Relaxed structures from a DFT study of interstitial Na at the perfect basal screw dislocation in GaN (P63mc)

They can include metastable forms and reference structures, such as a clean host or a free molecule. Learned potentials proposed many of the starting structures, and made any amorphous part.

The defect in the dipole's cell (Ga288N288Na, charge +1), relaxed in r2SCAN:
577
Lattice="16.6421 -15.5336 1.5917 16.5744 15.5336 -1.592 0 0 12.7345" pbc="T T T"
N 23.269 7.438 -0.721
Ga 10.379 8.047 -0.586
N 21.435 4.863 -0.456
N 12.22 7.43 -0.456
Ga 21.435 8.101 -0.54
N 21.438 10.048 -0.504
Ga 12.221 5.485 -0.414
Ga 17.732 5.514 -0.35
N 17.739 7.459 -0.421
Ga 15.898 8.091 -0.397
N 15.907 10.038 -0.383
Ga 12.232 10.648 -0.444
Ga 17.743 10.685 -0.391
N 15.902 4.861 -0.328
N 17.745 12.633 -0.308
Ga 15.909 13.266 -0.266
N 12.2 2.255 -0.197
N 17.722 2.272 -0.191
Ga 15.884 2.914 -0.175
N 15.928 -0.322 0.105
N 21.543 -0.326 0.114
Ga 17.748 0.328 0.063
Ga 12.23 0.312 0.165
N 3.862 2.279 0.221
Ga 29.754 2.911 0.219
N 17.763 -2.904 0.307
Ga 15.92 -2.274 0.283
N 12.239 -2.924 0.376
Ga 21.496 -2.298 0.421
N 10.424 -0.327 0.367
N 26.058 2.232 0.395
Ga 10.408 -2.271 0.522
Ga 23.405 0.324 0.476
N 10.399 -5.504 0.639
Ga 7.606 2.901 0.571
N 7.61 4.85 0.629
Ga 26.061 5.493 0.612
Ga 23.315 -4.904 0.73
N 23.304 -2.964 0.779
Ga 24.202 8.09 0.85
Ga 6.7 -4.842 0.923
Ga 24.264 2.916 0.893
N 24.22 4.85 0.917
N 27.041 -5.546 1.015
N 6.69 -2.89 0.957
Ga 9.443 5.473 0.982
N 9.435 7.422 0.986
Ga 20.497 5.516 1.133
N 20.501 7.461 1.061
Ga 13.139 8.076 1.144
Ga 20.506 10.687 1.105
Ga 4.856 -2.266 1.175
Ga 27.081 -2.299 1.177
N 9.39 2.244 1.241
N 13.145 4.85 1.2
N 18.663 4.87 1.241
N 14.98 7.447 1.194
Ga 18.661 8.1 1.162
N 13.151 10.022 1.153
N 18.668 10.047 1.189
Ga 14.985 10.672 1.214
N 28.902 -2.941 1.268
Ga 6.642 0.353 1.323
N 20.471 2.264 1.292
Ga 14.976 5.5 1.252
N 14.995 12.62 1.313
Ga 18.665 13.273 1.291
N 27.148 -0.358 1.423
N 4.839 -0.316 1.4
N 14.962 2.263 1.428
Ga 13.126 2.905 1.384
Ga 18.641 2.923 1.375
N 32.555 -0.318 1.498
Ga 1.162 0.332 1.504
Ga 28.925 0.314 1.51
Ga 20.511 0.33 1.628
N 15.013 -13.262 1.746
N 18.692 -0.32 1.672
Ga 14.985 0.317 1.676
Ga 18.681 -12.61 1.766
N 13.168 -0.329 1.768
N 28.841 2.264 1.813
N 18.695 -10.659 1.922
Ga 15.012 -10.033 1.927
N 15.001 -2.915 1.888
Ga 13.162 -2.278 1.94
Ga 18.691 -2.274 1.888
Ga 4.794 2.928 1.853
N 13.175 -10.674 1.99
Ga 20.532 -10.022 2.012
N 15.004 -8.082 1.992
Ga 18.692 -7.441 2.013
N 18.696 -5.488 1.995
Ga 15.001 -4.865 1.984
N 20.533 -2.899 2.007
Ga 9.439 0.316 1.95
N 6.589 2.244 2.038
Ga 27.014 2.905 1.967
N 20.531 -8.072 2.111
Ga 13.163 -7.452 2.055
N 13.166 -5.504 2.064
Ga 20.537 -4.861 2.08
N 9.463 -8.092 2.221
Ga 9.469 -4.856 2.243
N 9.46 -2.908 2.153
N 24.359 -0.347 2.211
N 26.995 4.852 2.171
Ga 6.662 5.486 2.213
Ga 24.244 -7.469 2.34
N 24.256 -5.517 2.337
Ga 24.276 -2.286 2.364
N 7.632 -5.493 2.49
Ga 7.639 -2.253 2.539
Ga 23.267 5.507 2.513
N 23.266 7.453 2.46
Ga 26.097 -4.885 2.578
N 23.183 2.258 2.626
N 10.386 4.842 2.61
Ga 10.37 8.07 2.59
Ga 21.429 8.104 2.637
N 26.093 -2.935 2.704
N 21.422 4.887 2.728
N 12.21 7.44 2.727
N 21.437 10.05 2.677
Ga 12.219 10.66 2.736
N 3.926 -2.897 2.767
N 7.687 -0.312 2.757
Ga 10.372 2.9 2.831
Ga 21.382 2.949 2.843
Ga 12.216 5.491 2.769
Ga 17.729 5.515 2.824
N 17.738 7.46 2.759
Ga 15.897 8.093 2.785
N 15.907 10.039 2.802
Ga 17.742 10.686 2.79
Ga 29.805 -2.279 2.886
N 15.898 4.862 2.854
N 17.744 12.633 2.875
Ga 15.908 13.267 2.919
Ga 3.906 0.344 3.043
Ga 26.096 0.303 2.964
N 12.199 2.255 2.985
N 17.71 2.272 2.985
Ga 15.874 2.915 3.002
N 2.086 -0.312 3.07
N 29.829 -0.331 3.083
Ga 31.64 0.324 3.116
Ga 17.725 0.327 3.224
N 17.764 -13.255 3.339
N 15.911 -0.325 3.283
N 21.415 -0.318 3.327
Ga 12.228 0.312 3.344
Ga 15.933 -12.617 3.352
Ga 23.175 0.417 3.371
N 3.863 2.28 3.406
Ga 29.76 2.913 3.411
N 15.936 -10.667 3.508
Ga 17.772 -10.025 3.519
N 17.761 -2.907 3.484
Ga 15.918 -2.276 3.462
N 10.422 -0.327 3.549
N 21.461 -10.654 3.606
Ga 12.256 -10.035 3.606
N 17.768 -8.074 3.598
Ga 15.926 -7.447 3.584
N 15.928 -5.496 3.578
Ga 17.765 -4.861 3.575
N 12.239 -2.923 3.557
Ga 21.467 -2.285 3.606
N 26.013 2.25 3.55
N 12.237 -8.086 3.655
Ga 21.465 -7.445 3.716
N 21.471 -5.487 3.692
Ga 12.239 -4.868 3.66
Ga 10.407 -2.27 3.703
Ga 10.399 -7.446 3.797
N 10.4 -5.497 3.822
Ga 7.607 2.903 3.755
N 7.611 4.852 3.812
Ga 26.061 5.509 3.792
N 23.3 -8.093 3.907
Ga 23.313 -4.859 3.897
N 23.294 -2.898 3.922
Ga 24.202 8.101 4.032
Ga 6.7 -4.841 4.104
N 6.691 -2.889 4.14
Ga 24.239 2.958 4.056
N 24.215 4.883 4.092
N 27.022 -5.513 4.183
Ga 9.442 5.483 4.162
N 9.431 7.436 4.164
N 20.495 7.478 4.242
Ga 27.035 -2.275 4.34
Ga 20.48 5.541 4.312
Ga 13.135 8.083 4.325
Ga 18.655 8.108 4.343
N 13.143 10.03 4.33
Ga 20.505 10.69 4.287
N 28.864 -2.925 4.443
Ga 4.857 -2.265 4.358
N 9.391 2.244 4.425
N 13.142 4.854 4.381
N 18.649 4.883 4.423
Ga 14.972 5.504 4.433
N 14.976 7.451 4.376
N 18.667 10.052 4.371
Ga 14.979 10.676 4.395
N 27.055 -0.329 4.543
Ga 6.645 0.354 4.506
N 20.432 2.293 4.478
N 14.981 12.625 4.492
Ga 18.666 13.274 4.473
N 4.842 -0.315 4.583
N 14.956 2.266 4.61
Ga 13.121 2.908 4.566
Ga 18.602 2.941 4.554
N 32.555 -0.318 4.688
Ga 1.161 0.333 4.69
Ga 28.868 0.313 4.67
Ga 20.395 0.367 4.8
N 15.016 -13.261 4.935
N 13.157 -0.329 4.949
N 18.624 -0.324 4.857
Ga 14.97 0.318 4.854
Ga 18.682 -12.609 4.952
N 28.813 2.264 4.989
Ga 4.796 2.931 5.037
N 18.696 -10.657 5.106
Ga 15.015 -10.032 5.113
N 14.996 -2.917 5.067
Ga 13.158 -2.277 5.121
Ga 18.671 -2.279 5.071
Ga 9.441 0.316 5.135
Ga 26.987 2.905 5.139
N 13.179 -10.673 5.178
Ga 20.533 -10.02 5.195
N 15.004 -8.082 5.176
Ga 13.163 -7.451 5.24
Ga 18.691 -7.442 5.197
N 13.164 -5.502 5.248
N 18.694 -5.488 5.179
Ga 14.999 -4.866 5.166
N 20.518 -2.894 5.194
N 6.59 2.245 5.221
N 20.531 -8.069 5.292
Ga 20.532 -4.859 5.262
N 9.461 -2.904 5.337
N 24.366 -0.344 5.299
N 26.987 4.851 5.349
N 9.464 -8.079 5.403
Ga 9.471 -4.851 5.427
Ga 6.663 5.49 5.395
Ga 24.239 -7.451 5.52
N 24.245 -5.49 5.513
Ga 24.26 -2.274 5.532
N 23.262 7.47 5.642
N 7.633 -5.484 5.673
Ga 7.64 -2.253 5.722
N 23.153 2.363 5.742
Ga 23.259 5.532 5.693
Ga 26.09 -4.868 5.761
N 10.386 4.845 5.791
Ga 10.369 8.071 5.769
Ga 21.425 8.115 5.821
N 3.927 -2.895 5.949
N 26.077 -2.917 5.886
N 7.689 -0.311 5.941
N 21.406 4.926 5.909
N 12.21 7.441 5.909
N 17.735 7.468 5.943
N 21.435 10.059 5.861
Ga 12.217 10.664 5.918
Ga 10.372 2.901 6.015
Ga 21.332 3.007 6.017
N 15.893 4.866 6.036
Ga 12.216 5.493 5.953
Ga 17.72 5.525 6.009
Ga 15.894 8.096 5.967
N 15.905 10.043 5.98
Ga 17.741 10.689 5.972
Ga 29.785 -2.274 6.06
Ga 26.063 0.312 6.147
Ga 23.021 0.513 6.145
N 17.743 12.636 6.055
Ga 15.906 13.269 6.095
N 29.791 -0.325 6.246
Ga 3.909 0.345 6.226
N 12.2 2.257 6.171
N 17.695 2.278 6.173
Ga 15.861 2.921 6.188
N 2.089 -0.312 6.252
Ga 31.616 0.322 6.291
Ga 17.676 0.333 6.409
N 17.763 -13.254 6.524
Ga 15.932 -12.617 6.54
N 15.878 -0.327 6.466
N 21.359 -0.299 6.474
Ga 12.23 0.312 6.531
Ga 15.902 -2.277 6.644
N 3.864 2.28 6.589
Ga 29.74 2.908 6.591
N 15.935 -10.667 6.695
Ga 17.771 -10.026 6.704
N 12.241 -2.921 6.743
N 17.742 -2.914 6.663
N 10.425 -0.326 6.735
N 25.983 2.252 6.725
N 21.463 -10.651 6.789
Ga 12.251 -10.036 6.789
N 12.234 -8.086 6.839
N 17.766 -8.075 6.781
Ga 15.923 -7.448 6.769
N 15.922 -5.498 6.763
Ga 12.239 -4.867 6.846
Ga 17.756 -4.866 6.756
Ga 21.462 -2.282 6.78
Ga 21.467 -7.446 6.897
N 21.473 -5.487 6.871
Ga 10.408 -2.269 6.889
Ga 7.607 2.903 6.938
Ga 10.398 -7.441 6.982
N 10.4 -5.494 7.007
N 7.61 4.852 6.995
Ga 26.058 5.51 6.974
N 23.302 -8.087 7.087
Ga 23.311 -4.846 7.083
N 23.292 -2.872 7.114
Ga 24.226 2.986 7.219
Ga 24.199 8.095 7.222
Ga 6.701 -4.839 7.29
N 6.692 -2.888 7.325
N 24.21 4.903 7.261
Ga 9.441 5.481 7.344
N 9.43 7.433 7.343
N 27.02 -5.513 7.358
N 20.493 7.492 7.429
Ga 4.857 -2.265 7.543
Ga 27.024 -2.271 7.526
Ga 20.471 5.562 7.503
Ga 13.138 8.08 7.506
Ga 18.651 8.114 7.53
N 13.15 10.027 7.506
Ga 20.504 10.689 7.473
N 28.859 -2.921 7.625
N 9.391 2.245 7.608
N 13.145 4.852 7.564
N 18.645 4.891 7.605
Ga 14.974 5.504 7.621
N 14.979 7.451 7.56
N 18.663 10.057 7.555
Ga 14.984 10.676 7.576
N 27.024 -0.325 7.725
Ga 6.645 0.353 7.69
N 20.423 2.305 7.654
Ga 18.591 2.951 7.74
N 14.992 12.623 7.671
Ga 18.664 13.273 7.655
N 4.842 -0.315 7.767
N 14.961 2.266 7.803
Ga 13.124 2.907 7.753
N 32.552 -0.316 7.856
Ga 1.159 0.333 7.867
Ga 28.847 0.31 7.85
N 18.577 -0.331 8.022
Ga 20.323 0.373 7.97
N 15.001 -13.261 8.115
Ga 18.684 -12.608 8.136
N 13.161 -0.328 8.14
Ga 14.976 0.319 8.053
Ga 18.644 -2.283 8.246
N 28.797 2.26 8.171
Ga 4.796 2.93 8.22
N 18.697 -10.656 8.291
Ga 15.009 -10.034 8.298
N 14.998 -2.915 8.259
N 20.486 -2.921 8.338
Ga 13.158 -2.277 8.31
Ga 9.442 0.316 8.319
Ga 26.963 2.887 8.33
N 13.171 -10.677 8.361
Ga 20.533 -10.018 8.379
N 15.001 -8.083 8.362
Ga 13.16 -7.453 8.426
Ga 18.686 -7.447 8.381
N 13.163 -5.504 8.434
N 18.682 -5.494 8.363
Ga 14.999 -4.866 8.353
Ga 20.521 -4.886 8.435
N 6.59 2.244 8.404
N 20.531 -8.065 8.475
N 9.461 -2.906 8.523
N 26.974 4.837 8.532
N 9.463 -8.079 8.586
Ga 9.469 -4.854 8.614
Ga 6.662 5.488 8.577
Ga 24.238 -7.448 8.702
N 24.244 -5.485 8.698
Ga 24.277 -2.313 8.763
N 24.399 -0.419 8.843
Ga 22.926 0.591 8.835
N 23.265 7.448 8.832
N 7.631 -5.488 8.86
Ga 26.101 -4.885 8.948
Ga 7.64 -2.253 8.907
N 23.163 2.429 8.868
Ga 23.267 5.497 8.893
Ga 10.379 8.051 8.948
N 10.387 4.844 8.974
Ga 21.43 8.104 9.012
N 21.436 10.052 9.047
N 3.925 -2.895 9.134
N 26.1 -2.945 9.081
N 7.689 -0.311 9.126
N 21.4 4.934 9.09
Ga 12.221 5.487 9.137
N 12.219 7.433 9.091
N 17.738 7.466 9.13
Ga 12.233 10.653 9.099
Ga 29.799 -2.276 9.235
Ga 10.372 2.901 9.198
Ga 21.326 3.023 9.198
N 15.9 4.864 9.223
Ga 17.728 5.523 9.202
Ga 15.896 8.094 9.153
N 15.905 10.041 9.165
Ga 17.741 10.688 9.159
N 17.744 12.636 9.24
Ga 15.907 13.268 9.28
N 2.085 -0.311 9.432
N 29.811 -0.327 9.407
Ga 3.906 0.344 9.409
Ga 26.084 0.29 9.409
N 12.2 2.256 9.356
N 17.717 2.278 9.369
Ga 15.876 2.917 9.38
N 21.342 -0.29 9.536
Ga 31.629 0.324 9.463
Ga 17.717 0.333 9.624
N 17.76 -13.254 9.705
Ga 15.928 -12.618 9.718
N 15.907 -0.323 9.664
Ga 12.231 0.313 9.718
Ga 15.911 -2.275 9.836
N 3.863 2.279 9.771
Ga 29.742 2.909 9.766
N 15.934 -10.668 9.876
Ga 17.77 -10.027 9.888
N 15.926 -5.496 9.948
Ga 17.761 -4.86 9.947
N 12.24 -2.923 9.929
N 17.756 -2.904 9.862
Ga 21.404 -2.359 9.912
N 10.425 -0.327 9.92
N 25.996 2.228 9.933
N 21.462 -10.652 9.972
Ga 12.24 -10.043 9.973
N 12.23 -8.092 10.024
N 17.765 -8.076 9.967
Ga 15.923 -7.447 9.953
Ga 12.237 -4.87 10.031
Ga 21.465 -7.444 10.083
N 21.467 -5.482 10.057
Ga 10.408 -2.27 10.074
Ga 7.606 2.902 10.121
Ga 10.393 -7.451 10.171
N 10.398 -5.501 10.194
N 7.611 4.852 10.178
Ga 26.036 5.471 10.162
N 23.301 -8.089 10.268
Ga 23.313 -4.853 10.282
N 23.28 -2.888 10.338
Ga 24.2 8.09 10.405
N 27.042 -5.541 10.533
Ga 6.7 -4.841 10.475
N 6.69 -2.889 10.509
Ga 24.201 2.829 10.485
N 24.196 4.805 10.462
Ga 9.444 5.477 10.53
N 9.439 7.429 10.531
N 20.498 7.474 10.621
Ga 4.856 -2.265 10.727
Ga 27.071 -2.294 10.709
N 13.147 4.849 10.749
Ga 20.49 5.536 10.709
N 14.981 7.447 10.745
Ga 13.14 8.074 10.693
Ga 18.658 8.106 10.717
N 13.151 10.02 10.697
N 18.666 10.051 10.739
Ga 20.506 10.687 10.657
N 28.899 -2.936 10.804
N 9.39 2.244 10.791
N 20.479 2.301 10.844
N 18.659 4.88 10.794
Ga 14.978 5.5 10.805
Ga 14.985 10.673 10.763
Ga 18.664 13.272 10.841
Na 23.032 -0.609 10.896
N 27.132 -0.353 10.908
Ga 6.644 0.353 10.874
Ga 13.128 2.905 10.937
Ga 18.636 2.937 10.936
N 14.997 12.62 10.859
N 4.84 -0.316 10.95
N 32.55 -0.317 11.04
Ga 28.914 0.312 11.029
N 14.964 2.265 10.986
Ga 1.159 0.332 11.051
N 18.694 -0.31 11.226
Ga 14.984 0.318 11.24
Ga 20.491 0.38 11.182
N 15.003 -13.261 11.295
Ga 18.682 -12.61 11.318
N 13.167 -0.329 11.324
N 15 -2.915 11.444
Ga 18.681 -2.268 11.445
N 28.822 2.261 11.355
Ga 4.795 2.929 11.403
N 13.171 -10.677 11.54
N 18.696 -10.659 11.473
Ga 15.009 -10.034 11.479
N 15.002 -8.083 11.545
N 18.693 -5.488 11.548
Ga 15 -4.865 11.537
Ga 13.161 -2.278 11.494
Ga 9.44 0.316 11.502
Ga 26.987 2.889 11.516
Ga 20.532 -10.022 11.562
Ga 13.16 -7.455 11.607
Ga 18.69 -7.443 11.565
N 13.165 -5.505 11.617
Ga 20.532 -4.865 11.635
N 20.522 -2.893 11.557
N 6.59 2.244 11.587
N 20.531 -8.071 11.658
N 9.46 -2.907 11.706
N 26.983 4.839 11.717
N 9.455 -8.105 11.772
Ga 9.468 -4.855 11.797
Ga 6.662 5.485 11.762
Ga 24.243 -7.465 11.884
N 24.263 -5.507 11.881
N 7.631 -5.493 12.043
Ga 26.137 -4.944 12.132
Ga 24.427 -2.397 12.058
Ga 7.639 -2.253 12.091
Ga 23.274 5.486 12.066
N 24.642 -0.537 12.156
N 23.234 2.171 12.193
N 10.387 4.842 12.16
N 26.214 -3.027 12.271
N 3.925 -2.897 12.318
N 7.687 -0.312 12.309
Ga 29.805 -2.281 12.428
Ga 10.372 2.899 12.382
Ga 21.441 2.909 12.407
N 2.084 -0.312 12.617
N 29.822 -0.33 12.614
Ga 3.905 0.344 12.592
Ga 26.24 0.263 12.581
Ga 31.638 0.322 12.657
N 17.761 -13.256 12.888
Ga 15.929 -12.618 12.899
N 15.934 -10.668 13.057
Ga 17.771 -10.026 13.07
N 17.768 -8.074 13.15
Ga 15.926 -7.447 13.135
N 15.929 -5.495 13.13
Ga 17.765 -4.859 13.129
N 21.461 -10.654 13.156
Ga 12.245 -10.041 13.154
N 12.232 -8.091 13.206
N 21.467 -5.499 13.242
Ga 12.237 -4.871 13.213
Ga 10.393 -7.455 13.347
Ga 21.462 -7.454 13.266
N 23.303 -8.093 13.454
